Q³ α-cristobalite SiO2(101) surface (4.9 SiOH nm⁻²), band of the Si-O stretch of OH bonded to Si (mixed with the bend of OH bonded to Si; motion of the slab's own bonds; the higher in wavenumber of 2 such; 5 modes per cell) at the reacting site after the step O-MoOCl3* + H → O-MoOCl2* + HCl (earlier: MoOCl4 binds at O-H and loses Cl as HCl), 1.6 nm² surface cell
functional: rev-vdW-DF2
remark: the product may have lower forms
average interatomic distance in the bonds that stretch: 1.641 Å

a single Bi adatom on diamond(111), with one H on each top C atom
functional: r2SCAN+rVV10
nearest-neighbor H distance at the lowest-energy site: 3.11 Å
perpendicular height over the clean surface's highest atom, in the most favorable site: 2.84 Å
Bader charge q in the most favorable site: 0.01 e
absolute value of the Hirshfeld-projected spin moment on the adatom, most stable site: 2.79 μB

c-BN, interstitial As atom (As_i), net charge -1 e
functional: r2SCAN + T-matrix
remark: not checked against measurements; the defect's scattering is probably a little low; a charged defect's resonance can depend on the cell's size
lowest resonance frequency in phonon scattering from the phase shifts, including broad resonances: 7.9 THz

MoSi2 (space group I4/mmm), Si monovacancy (V_Si)
functional: PBEsol + dilute-defect thermodynamics with r2SCAN vibrations
remark: the same calculation in r2SCAN missed its lab check on diffusion in compounds; may not be converged with the cell's size
log₁₀ of the thermal-equilibrium defect concentration per lattice site at 400 °C at exact stoichiometry: -16.8
log10 of the equilibrium defect concentration per lattice site at 400 °C with 0.2 at.% excess Mo: -6.7
log10 of the equilibrium defect concentration per lattice site at 400 °C with 0.2 at.% excess Si: -24.1

amorphous In-Ga mixed oxide with a molar In-to-Ga ratio of 3:1, In atom (bonded to 5 O; 3.29 Å from the defect) at an O vacancy holding one H (charge +1; as H on metal; the missing O was bonded to 4 In; nearest metals In at 1.9 Å, In at 2.3 Å, In at 2.6 Å, In at 2.8 Å and In at 3.3 Å)
functional: LAK on r2SCAN geometries
remark: such values missed their lab check, which had only other elements; a learned potential made the glass
quadrupole coupling constant C_Q of ¹¹⁵In: 140 MHz

ordered Hf0.5Zr0.5O2 (space group P-1), interstitial Co atom (Co_i), ordered phase of the alloy
functional: HSE06
remark: a lower state may be missing; less sure for a partly filled d or f shell; the host's gap may be too narrow; this method missed its lab check
(1−/0) defect level above the top of the valence band: 4.99 eV
(1−/0) defect level below the bottom of the conduction band: 0.45 eV

fluorinated α-Al2O3(0001), with 15.3 F per nm², reaction Al* + 3 F* + 2 N2H4(g) → Al vacancy + AlF3(N2H4)2(g) at a top Al atom (originally bonded to 3 O and 3 F), 1.37 nm² cell
functional: HSE06-D3(BJ)//r2SCAN+rVV10
remark: not checked against measurements
net reaction energy per atom removed: 1.79 eV

adsorbed CHOH → adsorbed COH + adsorbed H on η2-CuAl(001) with Al/Cu termination, lattice axes labelled so that b < c < a
functional: r2SCAN+rVV10//rev-vdW-DF2
remark: the same calculation in rev-vdW-DF2 missed its lab check
barrier height from the adsorbed reactant to the transition state: 1.70 eV

GaP, Pt at the Ga position (Pt_Ga), charge -2, spin 1/2, about Cs symmetry, nucleus: P with 4 Ga at 2.35 to 2.38 Å, 5.87 Å from the atom with the most spin, mean of 4 alike
functional: DD-PBE0 on HSE06 geometries
remark: the isotropic part lacks core polarization
A_iso(³¹P): 50.6 MHz
dipolar ³¹P hyperfine coupling T (A∥ = A_iso + 2T): 8.17 MHz

Cl-terminated (-111) surface of monoclinic HfO2 with 9.2 Cl atoms per nm², ligand transfer Cl* + Zn(C2H5)2 → C2H5* + ZnCl(C2H5), which hands C2H5 to a top Hf atom (originally bonded to 4 O and 3 Cl), 1.31 nm² supercell
functional: ωB97M-V//r2SCAN+rVV10
remark: not checked against measurements; a far lower form of the product probably exists; includes the strain of a crowded layer; the product has a lower form
overall reaction energy, separated reactants to separated products: 0.92 eV

zinc-blende AlP, Ru at the Al position (Ru_Al), charge +1, defect conc. 1E20 cm-3, w/o free-carrier scattering
functional: PBEsol (partly with r2SCAN force constants) + T-matrix and Boltzmann transport
remark: the same calculation in r2SCAN missed its lab check on dopants that give free carriers; the defect's scattering is probably a little low
average phonon-defect scattering rate at 1 THz: 0.34 ns⁻¹
average phonon-defect scattering rate at 1.5 THz: 2.2 ns⁻¹
average phonon-defect scattering rate at 2 THz: 12 ns⁻¹
average phonon-defect scattering rate at 3 THz: 130 ns⁻¹
average phonon-defect scattering rate at 4 THz: 66 ns⁻¹
average phonon-defect scattering rate at 6 THz: 61 ns⁻¹

gaseous Ru(NH2)(hfac)(CO)2⁻, doublet, anion of: amidodicarbonyl(hexafluoroacetylacetonato)ruthenium
functional: ωB97X-D3(BJ)
Hirshfeld spin population of the amido group: 0.07
spin population on the hfacac ligand (Hirshfeld): 0.07
lowest net spin Nα − Nβ on one CO ligand (Hirshfeld partitioning): -0.02
highest Hirshfeld spin population on one carbonyl ligand: -0.01

single Ga adatom on the Ir(100) surface
functional: transition-state theory on PBEsol with r2SCAN+rVV10's prefactor
remark: the same calculation in r2SCAN+rVV10 missed its lab check on barriers; the prefactor is assumed, and may be tenfold off
rate constant kex(25 °C) per path for exchange with a surface atom: 1.6e-15 s⁻¹
rate constant kex(100 °C) per path for exchange with a surface atom: 5.8e-10 s⁻¹
rate constant kex(250 °C) per path for exchange with a surface atom: 0.0012 s⁻¹
rate constant kex(400 °C) per path for exchange with a surface atom: 3.9 s⁻¹

Ni2Al3 (space group P-3m1), free-standing wire, 0.42 nm across and running along [0001],, modeled as a periodic Al3Ni2 cell of 5 atoms
functional: PBEsol on rescaled r2SCAN geometries
remark: run without spin, though it may be magnetic
density of states at the Fermi level: 0.822 states/(eV atom)

adsorbate-free θ-phase TaN(0001) with Ta as the top layer, ordered monolayer of the amine C12H27N (R-NH2 → RNH2*, R = dodecyl), areal density 5.38 nm⁻², 2-molecule supercell
functional: BEEF-vdW on rev-vdW-DF2 geometries
remark: not checked against measurements
work function of the bare surface: 5.25 eV

the aqueous equilibrium [In(C2H8N2)2(H2O)2]³⁺ + C2H8N2 ⇌ [In(C2H8N2)3]³⁺ + 2 H2O, ligand, in any protonation state: ethylenediamine
functional: PBE0-D3(BJ)/SMD//B3LYP-D4 with no outer waters
remark: the same calculation in ωB97M-V/SMD missed its lab check; the method's mean absolute error on like measurements is 10.0 log units
log K for binding at 25 °C: 14.1

Ti60Al15C25 in the amorphous state, from a melt-quench simulation
functional: LDA on PBEsol geometries
remark: some light atoms bonded to each other; a learned potential made the glass
N(EF): 0.84 states/(eV atom)

uncovered Pt(111) surface, reaction Pt(MeCp)Me3 → C9H15Pt* + H* (dissociative adsorption), 1.07 nm² supercell
functional: RPBE//r2SCAN+rVV10
remark: not checked against measurements; its electronic state is in doubt
reaction energy ΔE, separated reactants → product: 0.55 eV
reaction energy relative to the separated reactants, product at the best site found: 0.50 eV

hydroxylated wz-ZnO(0001) at a bridging-OH density of 5.6 nm⁻², reaction O-H* + BCl3 → O-BCl2* + HCl (first ligand exchange), cell area 1.08 nm²
functional: rev-vdW-DF2//r2SCAN+rVV10
remark: r2SCAN+rVV10 missed its lab check on barriers; a barrierless path may exist; a higher saddle may lie on the way; other bonds change too; the polar slab has an unscreened field; the saddle may be that of another motion
forward barrier relative to an intermediate: 1.56 eV
relative energy of the TS (separated reactants = 0): -1.75 eV
Ea,rev from an intermediate: 1.23 eV
overall ΔE‡ including the desorption step (greatest rise from any state to any that follows it): 1.97 eV

rock salt-type GaN:Ca,Ge (25% Ca, 25% Ge, relative to all cations), cell and ions relaxed to zero stress, single Ga24Ca12Ge12N48 SQS cell
functional: r2SCAN+rVV10
remark: not checked against measurements
unit-cell edge length a: 4.452 Å

Ga interstitial near the amorphous Al2O3/amorphous InGaZn4O7 interface, 4.7 Å into the amorphous Al2O3 from interface 1, bonded to 5 O at charge +3, bonded to 1 Al + 2 O at charge +1
functional: TASK
remark: one site in one model; one charge is only metastable; not converged with the cell's size; the same calculation in HSE06 missed its lab check
(+3/+2) charge transition level above the a-InGaZn4O7 VBM: 2.39 eV

rutile GeO2, Mo at the Ge position (Mo_Ge), charge +1, spin 1/2, about D2h symmetry, nucleus: O with 2 Ge at 1.91 to 1.92 Å and 1 Mo at 1.92 Å, 1.92 Å from the atom with the most spin, mean of 2 alike
functional: HSE06
smallest-magnitude principal value of the ¹⁷O hyperfine tensor: 0.78 MHz
oxygen-17 hyperfine interaction tensor eigenvalue with the middle absolute value: 2.04 MHz
oxygen-17 hyperfine interaction tensor eigenvalue farthest from zero: 5.32 MHz
core-polarization contribution to the ¹⁷O isotropic hyperfine coupling constant: -2.09 MHz

single Zn atom adsorbed on monolayer 1T-HfS2
functional: r2SCAN+rVV10
closest S separation at the diffusion saddle point (lowest-barrier hop): 3.54 Å
transition-state height above the clean surface's topmost atom, for the lowest-barrier hop: 2.91 Å
Bader charge at the transition state of the lowest-barrier hop: 0.05 e
abs(μ_spin) on the adatom (Hirshfeld, easiest-hop saddle): 0.00 μB

4H-SiC (space group P63mc), Al on Si's site next to Ge on Si's site, 4H polytype, charge 0, spin 1/2, on the hexagonal site of Si and the hexagonal site of Si, about C1 symmetry, nucleus: Si with 4 C at 1.87 to 1.90 Å, 1.87 Å from the atom with the most spin
functional: r2SCAN on HSE06 geometries
remark: probably depends on the cell's size; rough, as it's sensitive to the k-mesh; the isotropic part lacks core polarization
A_iso(²⁹Si): 12.9 MHz
b(²⁹Si) (A∥ = a + 2b): -2.05 MHz